Compound, Symmetry, Theory, Result
Mn2CrS6, C2/m, r2SCAN+rVV10, average Bader charge of Mn 1.33 e; average Bader charge of Cr 1.39 e; average Bader charge of S -0.67 e
NbV2Se6, C2/m, r2SCAN+rVV10, average Bader charge of Nb 1.69 e; average Bader charge of V 1.39 e; average Bader charge of Se -0.74 e
CrPt3Cu2, Cmmm, DFT-r2SCAN, average Bader charge of Cr 1.11 e; average Bader charge of Pt -0.60 e; average Bader charge of Cu 0.35 e
SrCaNi10, Pmmm, DFT-r2SCAN, average Bader charge of Sr 1.29 e; average Bader charge of Ca 1.36 e; average Bader charge of Ni -0.27 e
La6NiAg2, P21/c, DFT-r2SCAN, average Bader charge of La 0.81 e; average Bader charge of Ni -1.54 e; average Bader charge of Ag -1.65 e
CsK3Zn4Cl12, R32, r2SCAN+rVV10, average Bader charge of Cs 0.90 e; average Bader charge of K 0.87 e; average Bader charge of Zn 1.16 e; average Bader charge of Cl -0.68 e
Ag4Zn5, I4/mmm, DFT-r2SCAN, average Bader charge of Ag -0.22 e; average Bader charge of Zn 0.18 e
Y2Cu3ZnGa4, P-4m2, DFT-r2SCAN, average Bader charge of Y 1.72 e; average Bader charge of Cu -0.64 e; average Bader charge of Zn -0.20 e; average Bader charge of Ga -0.32 e
Cs2AgYF6, Fm-3m, DFT-r2SCAN, average Bader charge of Cs 0.92 e; average Bader charge of Ag 0.79 e; average Bader charge of Y 2.35 e; average Bader charge of F -0.83 e
AgMg3Cl8, C2/m, r2SCAN+rVV10, average Bader charge of Ag 0.84 e; average Bader charge of Mg 1.74 e; average Bader charge of Cl -0.76 e
RhV2S4, C2/m, DFT-r2SCAN, average Bader charge of Rh 0.54 e; average Bader charge of V 1.45 e; average Bader charge of S -0.86 e
Ca2La, Cmcm, DFT-r2SCAN, average Bader charge of La -1.04 e